Simulation summary

Calculations on rutile TiO2 ((101) film at +1% biaxial strain, space group P21/c, the ideal rutile cell's axes, single domain at 0 K and fixed strain) with LDA (remark: the same calculation in r2SCAN+rVV10 missed its lab check; undoped rutile TiO2 comes out much too soft) yield an effective dielectric constant perpendicular to the film plane over a ±1 MV/cm field range of 274, a P_ind normal to the film (E = 1 MV/cm) of 24.22 μC cm⁻² and a stored energy density at an out-of-plane field of 1 MV/cm of 10.16 J/cm³.

Calculations on perovskite SrHfO3 with 1 Al for Hf and 1 interstitial H in 8 formula units (lowest arrangement found, stress-free, space group P1, pseudocubic axes a ≤ b ≤ c, single domain at 0 K and fixed strain) with PBEsol (remark: not checked against measurements; the cell is polar, so this may be a frozen ferroelectric's response) yield a ΔD/(ε0 ΔE) along c between E = ±1 MV/cm of 33.9, a Pc(Ec = 1 MV/cm) − Pc(0) for a field along c of 2.91 μC cm⁻² and an energy stored per unit volume in a 1 MV/cm field parallel to c of 1.45 J/cm³.

With PBEsol, we obtain for rutile-structured TiO2 with 2 aluminum substituted for titanium and 1 missing oxygen atom per 16 formula units (lowest arrangement found, (101) film at 0% biaxial strain, space group Cm, the ideal rutile cell's axes, single domain at 0 K and fixed strain) (remark: the same calculation in r2SCAN+rVV10 missed its lab check; functionals give different space groups; for one orientation of the dopants; seems to include a switch that may be irreversible; the cell is polar, so this may be a frozen ferroelectric's response; undoped rutile TiO2 comes out much too soft) an effective dielectric constant perpendicular to the film plane over a ±1 MV/cm field range of 235, a through-thickness polarization induced by a 1 MV/cm field (polarity with the weaker response) of 10.89 μC cm⁻² and a volumetric energy storage density (ESD) at 1 MV/cm across the film thickness in the stiffer bias polarity of 4.54 J/cm³.

With r²SCAN+rVV10 with PBEsol's Born charges and ε∞, we obtain for anatase TiO2 with 4 Y for Ti and 2 O vacancies in 8 formula units (lowest arrangement found, stress-free, space group C2/c, the ideal anatase cell's axes a ≤ b, single domain at 0 K and fixed strain) (remark: this method missed its lab check; the anatase cell is probably only metastable; the anatase cell is partly reconstructed) an effective dielectric constant along the b axis over a ±1 MV/cm field range of 15.7, a change in polarization along b on applying 1 MV/cm of 1.30 μC cm⁻² and an energy-storage density W at E = 1 MV/cm (E ∥ b) of 0.65 J/cm³.

With PBEsol, we obtain for a perovskite cell of 4 SrTiO3 units with 1 of its titanium atoms replaced by zirconium ((001) film at -2% biaxial strain, space group P4, pseudocubic axes a ≤ b, single domain at 0 K and fixed strain) (remark: the same calculation in r2SCAN+rVV10 missed its lab check; for one orientation of the dopants; the cell is polar, so this may be a frozen ferroelectric's response; omits the quantum motion that keeps real SrTiO3 non-polar) an effective dielectric constant perpendicular to the film plane over a ±1 MV/cm field range of 42.4, a through-thickness polarization induced by a 1 MV/cm field (polarity with the weaker response) of 3.55 μC cm⁻² and a volumetric energy storage density (ESD) at 1 MV/cm across the film thickness in the stiffer bias polarity of 1.75 J/cm³.

With r²SCAN+rVV10 with PBEsol's Born charges and ε∞, we obtain for perovskite CaTiO3 with 1 Y_Ti and 1 Ta_Ti substitutions in 8 formula units (lowest arrangement found, stress-free, space group P1, pseudocubic axes a ≤ b ≤ c, single domain at 0 K and fixed strain) (remark: this method missed its lab check; the cell is polar, so this may be a frozen ferroelectric's response; r2SCAN+rVV10 overestimates undoped CaTiO3's permittivity) an effective dielectric constant along the b axis over a ±1 MV/cm field range of 142, a b-axis induced polarization at E = 1 MV/cm (stiffer bias polarity) of 12.37 μC cm⁻², an energy storage density at 1 MV/cm along b, in the stiffer direction of 5.58 J/cm³, a ΔPb from 0 to 1 MV/cm (E ∥ b, softer sense) of 12.59 μC cm⁻² and an energy storage density at 1 MV/cm along b, in the softer direction of 4.39 J/cm³.

Calculations on rutile TiO2 with 1 Hf for Ti in 8 formula units ((101) film clamped to the lattice of SnO2, space group P1, the ideal rutile cell's axes, single domain at 0 K and fixed strain) with LDA (remark: the same calculation in r2SCAN+rVV10 missed its lab check; for one orientation of the dopants; the cell is polar, so this may be a frozen ferroelectric's response; undoped rutile TiO2 comes out much too soft) yield an effective dielectric constant perpendicular to the film plane over a ±1 MV/cm field range of 129, a through-thickness polarization induced by a 1 MV/cm field (polarity with the weaker response) of 11.12 μC cm⁻² and a volumetric energy storage density (ESD) at 1 MV/cm across the film thickness in the stiffer bias polarity of 5.48 J/cm³.

With PBEsol, we obtain for (Sb + N)-doped rutile TiO2 (8-f.u. cell, 2 Ti replaced with Sb, 2 O replaced with N) (lowest arrangement found, stress-free, space group Cm, the ideal rutile cell's axes a ≤ b, single domain at 0 K and fixed strain) (remark: the same calculation in r2SCAN+rVV10 missed its lab check; functionals disagree on whether it's polar; seems to include a switch that may be irreversible; the cell is polar, so this may be a frozen ferroelectric's response; undoped rutile TiO2 comes out much too soft) an effective dielectric constant along the b axis over a ±1 MV/cm field range of 189, a b-axis induced polarization at E = 1 MV/cm (stiffer bias polarity) of 10.26 μC cm⁻², an energy storage density at 1 MV/cm along b, in the stiffer direction of 4.36 J/cm³, a ΔPb from 0 to 1 MV/cm (E ∥ b, softer sense) of 22.99 μC cm⁻² and an energy storage density at 1 MV/cm along b, in the softer direction of 5.59 J/cm³.

Calculations on perovskite SrTiO3 with 1 Hf for Ti in 4 formula units (stress-free, space group P1, pseudocubic axes a ≤ b ≤ c, single domain at 0 K and fixed strain) with PBEsol (remark: the same calculation in r2SCAN+rVV10 missed its lab check; seems to include a switch that may be irreversible; the cell is polar, so this may be a frozen ferroelectric's response; omits the quantum motion that keeps real SrTiO3 non-polar) yield a large-signal permittivity along a over ±1 MV/cm of 171, a dielectric polarisation induced along a by a 1 MV cm⁻¹ field in the lower-permittivity sense of 6.86 μC cm⁻², an energy storage density at 1 MV/cm along the a axis, in the stiffer sense of 3.06 J/cm³, an induced polarization P_ind (1 MV/cm, E ∥ a, softer sense) of 23.27 μC cm⁻² and an ESD at 1 MV/cm along a (softer bias polarity) of 4.28 J/cm³.

Calculations on LaScO3 crystallized in a perovskite lattice (stress-free, space group Pnma, pseudocubic axes a ≤ b ≤ c, single domain at 0 K and fixed strain) with LDA (remark: not checked against measurements) yield a large-signal permittivity along a over ±1 MV/cm of 30.4, a Pa(1 MV/cm) − Pa(0) of 2.60 μC cm⁻² and an energy storage density at 1 MV/cm along the a axis of 1.30 J/cm³.

Calculations on anatase TiO2 co-doped with 1 Al and 1 P on Ti sites per 16 formula units (lowest arrangement found, stress-free, space group P1, the ideal anatase cell's axes a ≤ b, single domain at 0 K and fixed strain) with PBEsol (remark: the same calculation in r2SCAN+rVV10 missed its lab check; the cell is polar, so this may be a frozen ferroelectric's response) yield an effective dielectric constant along the b axis over a ±1 MV/cm field range of 46.8, a b-axis induced polarization at E = 1 MV/cm (stiffer bias polarity) of 4.03 μC cm⁻², an energy storage density at 1 MV/cm along b, in the stiffer direction of 2.00 J/cm³, a ΔPb from 0 to 1 MV/cm (E ∥ b, softer sense) of 4.09 μC cm⁻² and an energy storage density at 1 MV/cm along b, in the softer direction of 2.04 J/cm³.

Calculations on (Al + F)-doped rutile TiO2 (8-f.u. cell, 1 Ti replaced with Al, 1 O replaced with F) (lowest arrangement found, (110) film clamped to the lattice of SnO2, space group P1, the ideal rutile cell's axes a ≤ b, single domain at 0 K and fixed strain) with r²SCAN+rVV10 with PBEsol's Born charges and ε∞ (remark: this method missed its lab check; the cell is polar, so this may be a frozen ferroelectric's response; undoped rutile TiO2 comes out much too soft) yield an effective dielectric constant perpendicular to the film plane over a ±1 MV/cm field range of 40.4, a through-thickness polarization induced by a 1 MV/cm field (polarity with the weaker response) of 3.40 μC cm⁻² and a volumetric energy storage density (ESD) at 1 MV/cm across the film thickness in the stiffer bias polarity of 1.69 J/cm³.

Calculations on perovskite CdHfO3 (stress-free, space group R3c, pseudocubic axes a ≤ b ≤ c, single domain at 0 K and fixed strain) with PBEsol (remark: not checked against measurements) yield a ΔD/(ε0 ΔE) along c between E = ±1 MV/cm of 25.6, an electric polarisation induced by a 1 MV/cm field in the less polarisable sense of the c axis of 2.15 μC cm⁻², a capacitive energy density on charging to 1 MV/cm along +c or −c, whichever is dielectrically stiffer of 1.07 J/cm³, an induced polarization P_ind at E = 1 MV/cm (along c, softer polarity) of 2.22 μC cm⁻² and a Wst at 1 MV/cm (field along the softer of ±c) of 1.12 J/cm³.

With r²SCAN+rVV10 with PBEsol's Born charges and ε∞, we obtain for rutile-structured TiO2 with 2 aluminum substituted for titanium and 1 missing oxygen atom per 8 formula units (lowest arrangement found, (110) film clamped to the lattice of RuO2, space group Cm, the ideal rutile cell's axes a ≤ b, single domain at 0 K and fixed strain) (remark: this method missed its lab check; the cell is polar, so this may be a frozen ferroelectric's response; undoped rutile TiO2 comes out much too soft) an effective dielectric constant perpendicular to the film plane over a ±1 MV/cm field range of 31.8, a through-thickness polarization induced by a 1 MV/cm field (polarity with the weaker response) of 2.62 μC cm⁻² and a volumetric energy storage density (ESD) at 1 MV/cm across the film thickness in the stiffer bias polarity of 1.29 J/cm³.

Calculations on rutile-structured TiO2 with 2 lanthanum substituted for titanium and 1 missing oxygen atom per 8 formula units (lowest arrangement found, (110) film at +2% biaxial strain, space group P1, the ideal rutile cell's axes a ≤ b, single domain at 0 K and fixed strain) with LDA (remark: the same calculation in r2SCAN+rVV10 missed its lab check; the rutile cell is partly reconstructed; for one orientation of the dopants; undoped rutile TiO2 comes out much too soft) yield an effective dielectric constant perpendicular to the film plane over a ±1 MV/cm field range of 13.5, a P_ind normal to the film (E = 1 MV/cm) of 1.11 μC cm⁻² and a stored energy density at an out-of-plane field of 1 MV/cm of 0.55 J/cm³.

With LDA, we obtain for a rutile TiO2 supercell (8 formula units) with 2 In and 2 Ta substituting for Ti atoms (lowest arrangement found, stress-free, space group Ima2, the ideal rutile cell's axes a ≤ b, single domain at 0 K and fixed strain) (remark: the same calculation in r2SCAN+rVV10 missed its lab check; undoped rutile TiO2 comes out much too soft) an effective dielectric constant along the b axis over a ±1 MV/cm field range of 90.1, a change in polarization along b on applying 1 MV/cm of 7.89 μC cm⁻² and an energy-storage density W at E = 1 MV/cm (E ∥ b) of 3.81 J/cm³.